In5 cluster on Pt(111), lowest form found, unreacted with the surface by PBEsol (remark: the same calculation in r2SCAN+rVV10 missed its lab check; a larger cell may hold a lower, longer shape) -> E_b = [n E_adatom/slab − E_cluster/slab − (n − 1) E_slab]/n -0.12 eV, energy to remove one atom from the cluster as an isolated adatom -0.18 eV, E_b = (E_slab + n E_atom − E_cluster/slab)/n 3.93 eV, energy required to break up into separate 3- and 2-atom clusters on the surface -0.25 eV